Relaxed structures from a DFT study of the etch step (*N)2(*NH)SiF + HCl(g) → (*N)2SiClF···*NH2 (HCl adding across the Si-N back bond (to *NH)) on β-Si3N4(0001) with 6.0 OH and 6.0 NH per nm²

They can include metastable forms, forms that only their symmetry keeps from distorting, and reference structures, such as a clean host or a free molecule. Many lattices were held, and may come from another functional. Learned potentials proposed many of the starting structures, and made any amorphous part.

A slab (1 F, 35 H, 60 N, 8 O and 45 Si atoms), relaxed in r2SCAN+rVV10 with the first 60 atoms held:
149
Lattice="13.1581 0 0 -6.5791 11.3953 0 0 0 25" pbc="T T F"
H 10.907 0.976 6
H 6.859 1.361 6
H 1.971 1.461 6
H 4.328 4.775 6
H 0.28 5.159 6
H 8.55 5.26 6
H -2.251 8.573 6
H 6.859 8.958 6
H 1.971 9.058 6
H 4.546 1.866 6.36
H -0.657 2.727 6.36
H 9.269 3.005 6.359
H -2.033 5.664 6.36
H 5.922 6.525 6.36
H 2.689 6.803 6.359
H 4.546 9.463 6.36
H -0.657 10.323 6.36
H -3.89 10.602 6.359
N 8.772 0 7.197
Si 10.487 0.212 7.197
Si 7.731 1.379 7.197
Si 1.52 2.207 7.197
N -0.203 2.392 7.197
N 4.609 2.426 7.197
N 8.752 2.779 7.197
N 2.193 3.798 7.197
Si 3.908 4.011 7.197
Si 1.152 5.177 7.197
Si 8.099 6.006 7.197
N -1.97 6.225 7.197
N 6.376 6.191 7.197
N 2.173 6.577 7.197
N -4.386 7.597 7.197
Si -2.672 7.809 7.197
Si 7.731 8.975 7.197
Si 1.52 9.804 7.197
N -0.203 9.989 7.197
N 4.609 10.023 7.197
N -4.406 10.375 7.197
N 4.386 0 8.649
N 10.985 1.02 8.649
N 1.97 1.372 8.649
N 6.783 1.406 8.649
Si 5.059 1.591 8.649
Si -1.152 2.42 8.649
Si 9.251 3.586 8.649
N -2.193 3.799 8.649
N 4.406 4.818 8.649
N 0.203 5.205 8.649
N 8.549 5.171 8.649
Si -1.52 5.389 8.649
Si 5.427 6.218 8.649
Si 2.672 7.384 8.649
N 4.386 7.597 8.649
N -2.173 8.617 8.649
N 1.97 8.969 8.649
N 6.782 9.003 8.649
Si 5.059 9.188 8.649
Si -1.152 10.017 8.649
Si -3.908 11.183 8.649
N 8.772 0.003 10.122
Si 10.492 0.199 10.095
Si 7.739 1.393 10.097
Si 1.509 2.215 10.09
N -0.219 2.391 10.101
N 4.613 2.411 10.097
N 8.766 2.792 10.1
N 2.195 3.802 10.114
Si 3.914 4 10.099
Si 1.158 5.188 10.097
Si 8.081 6.008 10.098
N -1.965 6.206 10.098
N 6.356 6.193 10.1
N 2.179 6.593 10.101
N -4.384 7.595 10.115
Si -2.664 7.795 10.099
Si 7.74 8.983 10.096
Si 1.506 9.809 10.099
N -0.22 9.995 10.102
N 4.614 10.009 10.096
N -4.396 10.389 10.099
N 10.994 0.997 11.547
N 1.961 1.387 11.541
N 6.796 1.433 11.548
N 4.411 4.797 11.549
N 0.212 5.193 11.539
N 8.519 5.174 11.548
N -2.163 8.593 11.549
N 6.796 9.001 11.54
Si 5.072 1.591 11.56
Si -1.163 2.404 11.564
Si 9.244 3.609 11.562
Si -1.502 5.385 11.562
Si 5.409 6.208 11.566
Si 2.659 7.401 11.567
N 1.958 8.987 11.555
Si 5.082 9.181 11.554
Si -1.171 10.003 11.565
Si -3.919 11.196 11.566
N 4.384 0.004 11.663
N 10.965 3.795 11.667
N 4.381 7.601 11.657
N 2.13 6.536 12.931
N -4.445 10.337 12.938
Si 10.47 0.223 13.008
Si 7.728 1.371 13.01
Si 1.534 2.233 12.975
N -0.166 2.399 12.981
N 4.557 2.457 12.959
N 8.755 2.741 12.97
Si 3.88 4.043 13.023
Si 1.141 5.167 13.011
Si 8.112 6.017 13.016
N -2.017 6.247 12.959
N 6.407 6.213 12.97
Si -2.695 7.828 13.021
Si 7.728 8.957 13.011
Si 1.535 9.822 13.003
N -0.166 10.021 12.971
N 4.57 10.046 12.956
N 8.768 0.012 13.145
N 2.182 3.802 13.138
N 8.767 7.596 13.14
H 4.152 1.828 13.649
H 9.528 2.644 13.63
H -0.46 3.133 13.63
H -2.47 5.626 13.631
H 6.1 6.924 13.636
H 4.132 9.409 13.62
H -0.479 10.74 13.625
H 2.577 6.816 13.797
H -3.903 10.52 13.776
F 2.044 1.394 14.239
H 8.446 4.235 14.238
H -1.295 8.968 14.239
O 10.922 1.079 14.324
O 6.752 1.328 14.322
H 11.844 1.38 14.255
H 6.043 1.99 14.264
O 4.358 4.857 14.346
O 0.166 5.106 14.32
H 5.268 5.185 14.259
O 8.635 5.185 14.32
H -0.542 5.77 14.268
O -2.213 8.663 14.334
O 6.751 8.907 14.321
O 2.077 8.957 14.3
H 6.06 9.587 14.273
H 2.07 9.451 15.127
